Simulation summary

[EAM (force field)] monoclinic Pd5Pt (C2/m), (100) face, 9.0 Å film: surface energy = 1.64 J m-2
[HSE06 hybrid DFT] Ta2Mo5 (R-3m), (0001) surface, 12.8 Å film (remark: doubtful: it includes the strain energy of another functional's geometry): surface energy = 3.23 J m-2
[sX-LDA] MgZn2S3 (Imm2), (010) surface, 17.4 Å film (remark: doubtful: it includes the strain energy of another functional's geometry): surface energy = 0.62 J m-2
[r2SCAN+SOC] tetragonal PdCo5 (P4/mmm), (110) face, 3.6 Å film (remark: doubtful: it includes the strain energy of another functional's geometry): surface energy = 2.16 J m-2
[PET-OMAD-S (machine-learned potential)] tetragonal Ag8Au (I4/mmm), (100) face, 12.9 Å film: surface energy = 1.22 J m-2
[r2SCAN meta-GGA] trigonal GaFeCsF6 (P312), (11-20) face, 5.4 Å film: surface energy = 0.35 J m-2
[HSE12] NiAuIn4 (P4/mmm), (101) surface, 3.7 Å film (remark: doubtful: it includes the strain energy of another functional's geometry): surface energy = 0.74 J m-2
[r2SCAN+rVV10] tetragonal Ni2Mn (I41/amd), (101) face, 10.4 Å film: surface energy = 2.66 J m-2
[GGA-PBEsol] monoclinic Al5Ni2Co2Ru (Cm), (11-20) face, 4.1 Å film: surface energy = 2.23 J m-2
[GGA-PBEsol] rhombohedral Bi2SbTe (R-3m), (11-20) face, 11.5 Å film: surface energy = 0.34 J m-2
[PET-OMat-S (machine-learned potential)] orthorhombic NiMo2W3 (Amm2), (110) face, 7.8 Å film: surface energy = 2.89 J m-2
[r2SCAN meta-GGA] tetragonal PtVHf2 (P4/mmm), (110) face, 9.2 Å film: surface energy = 1.65 J m-2
[SevenNet-l3i5 (machine-learned potential)] DyCo2Si2 (I4/mmm), (100) surface, 3.8 Å film: surface energy = 1.88 J m-2
[r2SCAN meta-GGA] orthorhombic Ga3Sr2 (Fdd2), (100) face, 10.4 Å film: surface energy = 0.69 J m-2
[PET-OMat-S (machine-learned potential)] monoclinic Nb4TaSe2S2 (C2/m), (001) face, 6.9 Å film: surface energy = 0.56 J m-2
[HSE06 hybrid DFT] rhombohedral Rh3Mg2Ge2 (R-3m), (10-11) face, 7.2 Å film (remark: doubtful: it includes the strain energy of another functional's geometry): surface energy = 1.70 J m-2
[HISS] rhombohedral ZnCuPt2Sc4 (R-3m), (11-20) face, 6.9 Å film (remark: doubtful: it includes the strain energy of another functional's geometry): surface energy = 1.40 J m-2
[WC] orthorhombic BiPd2Sr (Pna21), (100) face, 11.6 Å film (remark: doubtful: it includes the strain energy of another functional's geometry): surface energy = 0.79 J m-2
[DFT-LDA] alpha-IrLi2O3 (C2/m), (010) face, 4.2 Å film (remark: doubtful: it includes the strain energy of another functional's geometry): surface energy = 2.99 J m-2
[DFT-LDA] monoclinic ZnPt3Ti2 (C2/m), (100) face, 12.3 Å film (remark: doubtful: it includes the strain energy of another functional's geometry): surface energy = 2.46 J m-2
[r2SCAN+SOC] tetragonal Y2MgS3 (I4/mmm), (110) face, 10.7 Å film (remark: doubtful: it includes the strain energy of another functional's geometry): surface energy = 0.66 J m-2
[GGA-PBEsol] BaNiGe (Cmce), (001) surface, 15.4 Å film: surface energy = 1.16 J m-2
[r2SCAN meta-GGA] NbNiSn (F-43m), (110) surface, 12.6 Å film: surface energy = 1.45 J m-2
[PET-OMAD-S (machine-learned potential)] trigonal BiMgBaH (P3m1), (11-20) face, 9.6 Å film: surface energy = 0.57 J m-2